Calculated properties

potassium tin selenide K₄SnSe₄ (Pnma, no. 62) / r²SCAN+rVV10 / average QTAIM charge of K: 0.81 e / average QTAIM charge of Sn: 1.21 e / average QTAIM charge of Se: -1.12 e
CsHgAsO4 (P21/m) / r2SCAN meta-GGA / electron DOS effective mass: 0.53 mₑ / effective density of states at the conduction band edge at 300 K: 9.7e+18 cm^-3 / energy distance from the lowest conduction band to the next: 1.83 eV / effective mass of holes: 5.6 mₑ / hole density-of-states effective mass: 9.7 mₑ / hole effective density of states (Nv) at 300 K: 7.5e+20 cm^-3
Sc3NiGa3Ge2 (P-62m) / r2SCAN meta-GGA / shortest Ni–Ga bond length: 2.51 Å / shortest Ga–Ge bond length: 2.61 Å / shortest Sc–Ni bond length: 2.67 Å
CaCu3Ga2Nb2O12 (Pn-3) / r²SCAN+U / magnetization M: 0.00 Bohr magnetons per atom